Task: estimate the DFT (PBEsol) result for a neutral Ge vacancy (V_{Ge}) (5-fold site) in tetragonal Sr2Pd4Ge3Si [P-4m2] (30-site supercell).
Answer: density of states within about 0.4 eV of the Fermi level 0.464 states/eV per atom

Task: estimate the HISS result for the (110) surface of CrRu2Zn [P4/mmm] (6.1 Å film).
Answer: work function 5.0 eV

Task: estimate the DFT (PBEsol) result for a neutral Li interstitial (Li_{i}) in monoclinic AgS2 [P2/c] (24-atom supercell, S-rich conditions).
Answer: formation energy -1.6 eV

Task: estimate the vdW-DF-cx result for the (010) orthorhombic InBi surface [Pmmn] (8.5 Å thin film) (remark: doubtful).
Answer: work function 4.5 eV

Q: What does DFT (PBEsol) give for Hf at the Ba position (Hf_{Ba}) in rhombohedral BaBiO3 (site fraction 1/8)?
A: The substitution energy is -1.8 eV.

Q: What does HSE06 hybrid DFT give for hexagonal Sc4B7C [P6/mmm] (distant dopant pair) (remark: doubtful: it includes the strain energy of another functional's geometry)?
A: The interaction energy of the pair (negative for attraction) is -0.083 eV.

Task: estimate the rVV10 result for an ultrathin sheet of monoclinic V2Sn2S5Se3 [Cm] (2 layers thick).
Answer: density of states within about 0.2 eV of the Fermi level 0.472 states/eV per atom, spin polarisation near the Fermi level 45.19 % and largest spin moment on one atom 1.145 μB

Task: estimate the HSE06 hybrid DFT result for the (110) surface of Fe5CoNi4 [P4/mmm] (5.2 Å film).
Answer: net magnetic moment 2.1 μB per atom